When the W-Lu pair (WHf–LuHf) in m-HfO2 (charge -1, spin 1, about C1 symmetry, nucleus: Hf with 7 O at 2.04 to 2.24 Å, 3.41 Å from the atom with the most spin) is calculated with DD-PBE0 on HSE06 geometries (remark: hardly checked against measurements for such a metal; the isotropic part lacks core polarization), the isotropic hyperfine coupling constant of ¹⁷⁷Hf is 8.48 MHz and the ¹⁷⁷Hf dipolar HFC A_dip (A∥ = A_iso + 2A_dip) is 0.27 MHz. We ran DFT-HSE06 on the H-Y pair (H_i–Y_Zr) in HfZrO4 (space group Pc) (polar orthorhombic phase, Hf and Zr in alternate (001) planes, charge +1, spin 1/2, about C1 symmetry, nucleus: Hf with 7 O at 2.05 to 2.22 Å, 2.15 Å from the atom with the most spin) (remark: a lower, rearranged state exists; the isotropic part lacks core polarization) and found that its isotropic hyperfine coupling constant of ¹⁷⁷Hf is -22.1 MHz and its ¹⁷⁷Hf dipolar HFC A_dip (A∥ = A_iso + 2A_dip) is 0.72 MHz. When the Cu-Hf pair (Cu_i–Hf_Si) in α-quartz SiO2 (charge 0, spin 1/2, about C1 symmetry, nucleus: Hf with 4 O at 1.93 to 1.98 Å and 1 Cu at 2.61 Å, part of the defect, 2.61 Å from the atom with the most spin) is calculated with PBEsol on HSE06 geometries (remark: hardly checked against measurements for such a metal; this charge is never the stable one; the isotropic part lacks core polarization), the isotropic hyperfine coupling constant of ¹⁷⁷Hf is 217 MHz and the ¹⁷⁷Hf dipolar HFC A_dip (A∥ = A_iso + 2A_dip) is 9.42 MHz. We ran PBEsol on HSE06 geometries on F on O's site next to a vacancy of Hf in HfSiO4 (space group I41/amd) (charge 0, spin 1/2, about C1 symmetry, nucleus: Hf with 8 O at 1.97 to 2.39 Å, 2.39 Å from the atom with the most spin) (remark: this charge is never the stable one; the isotropic part lacks core polarization) and found that its isotropic hyperfine coupling constant of ¹⁷⁷Hf is -10.1 MHz and its ¹⁷⁷Hf dipolar HFC A_dip (A∥ = A_iso + 2A_dip) is -0.41 MHz.